First-principles data

| formula | symmetry | case | method | remark | surface energy [J m⁻²] |
|---|---|---|---|---|---|
| NbPtGe | P21/m, #11 | (010) face, t_film = 5.8 Å | MACE-MPA-0 (machine-learned potential) | - | 1.7 |
| BaCuAs | I41md, #109 | (110) face, t_film = 4.7 Å | HSE06 | - | 0.6 |
| Ba2MgAu6Si | R-3m | (11-20) surface, 10.1 Å film | vdW-DF3-opt1 | doubtful: it includes the strain energy of another functional's geometry | 0.8 |
| Pb3SnSe3Te | P4mm, #99 | (110) face, t_film = 12.6 Å | PBEsol | - | 0.2 |
| MgHN | Ama2, #40 | (110) face, t_film = 3.5 Å | r²SCAN | - | 1.0 |
| Pb2Sn2S3Se | R-3m, #166 | (10-10) face, t_film = 6.0 Å | LAK | doubtful: it includes the strain energy of another functional's geometry | 0.2 |
| Ba4Ag2O | P21/m, #11 | (100) face, t_film = 14.6 Å | PBEsol | - | 0.5 |
| Rb2TiCl4Br2 | I4/mmm | (100) surface, 3.6 Å film | PBEsol | - | 0.1 |
| KZnSb | P63/mmc, #194 | (11-20) face, t_film = 6.7 Å | PET-OMat-S (machine-learned potential) | - | 0.3 |
| Mg2Ir3Zn3 | Amm2, #38 | (010) face, t_film = 17.8 Å | r²SCAN | - | 1.6 |
| TaCo | P63/mmc, #194 | (10-10) face, t_film = 8.6 Å | mBEEF | doubtful: it includes the strain energy of another functional's geometry | 2.9 |
| ZrIr | Cmcm, #63 | (001) face, t_film = 4.3 Å | PET-MAD-S 1.6 (machine-learned potential) | - | 2.0 |
| Zr6N2O | Pnnm, #58 | (001) face, t_film = 14.6 Å | MACE-MPA-0 (machine-learned potential) | - | 2.0 |
| Pt2Ag3 | I4/mmm, #139 | (101) face, t_film = 11.0 Å | EAM (force field) | - | 1.7 |
| IrRhNi2Al4 | R-3m, #166 | (11-20) face, t_film = 4.2 Å | PBEsol | - | 1.9 |
| YWN3 | C2/c, #15 | (001) face, t_film = 11.6 Å | PBEsol | - | 1.6 |